Simulation summary

Calculations on the (001) surface of Mo3NiPt2 (space group Pmmn) (no spin) with DFT-r2SCAN yield a work function of 5.20 eV.